a vertical HfS2/MoSTe heterostructure of monolayers was studied in HSE06 with r²SCAN's spin-orbit shift (remark: unreliable, as it has next to no gap), where its computed energy gap of MoSTe equals 1.490 eV and its computed energy gap of HfS2 equals 2.007 eV.
Within HSE06 with r²SCAN's spin-orbit shift, MoTe2 on Sb2Te3 is found to have a computed energy gap of Sb2Te3 of 0.718 eV and a computed energy gap of MoTe2 of 1.367 eV.
MoSeS on PdSe2 was studied in HSE06 with r²SCAN's spin-orbit shift, where its computed energy gap of PdSe2 equals 2.252 eV and its computed energy gap of MoSeS equals 1.938 eV.
Within HSE06 with r²SCAN's spin-orbit shift, a vertical SnS2/CdPSe3 heterostructure of monolayers is found to have a computed energy gap of CdPSe3 of 2.368 eV and a computed energy gap of SnS2 of 2.457 eV.
Within HSE06 with r²SCAN's spin-orbit shift, a vertical SnSe/MoSeS heterostructure of monolayers is found to have a computed energy gap of MoSeS of 1.938 eV and a computed energy gap of SnSe of 1.510 eV.
Within HSE06 with r²SCAN's spin-orbit shift, a vertical GaSe/PdSe2 heterostructure of monolayers is found to have a computed energy gap of PdSe2 of 2.252 eV and a computed energy gap of GaSe of 2.983 eV.
Within HSE06 with r²SCAN's spin-orbit shift, WSe2 on BiOI is found to have a computed energy gap of BiOI of 2.015 eV and a computed energy gap of WSe2 of 1.720 eV.
a vertical MoSeTe/In2Se3-oct heterostructure of monolayers was studied in HSE06 with r²SCAN's spin-orbit shift (remark: unreliable, as it has next to no gap), where its computed energy gap of In2Se3-oct equals 1.504 eV and its computed energy gap of MoSeTe equals 1.592 eV.
Within HSE06 with r²SCAN's spin-orbit shift, a vertical Mo0.75W0.25Se2/HfNCl heterostructure of monolayers is found to have a computed energy gap of HfNCl of 3.373 eV and a computed energy gap of Mo0.75W0.25Se2 of 1.776 eV.
Mo0.25W0.75S2 on PtSSe was studied in HSE06 with r²SCAN's spin-orbit shift, where its computed energy gap of PtSSe equals 2.111 eV and its computed energy gap of Mo0.25W0.75S2 equals 2.048 eV.
a vertical SnSe/MoSi2N4 heterostructure of monolayers was studied in HSE06 with r²SCAN's spin-orbit shift, where its computed energy gap of MoSi2N4 equals 2.396 eV and its computed energy gap of SnSe equals 1.510 eV.
a vertical HfS2/MoS2 heterostructure of monolayers was studied in HSE06 with r²SCAN's spin-orbit shift, where its computed energy gap of MoS2 equals 2.074 eV and its computed energy gap of HfS2 equals 2.007 eV.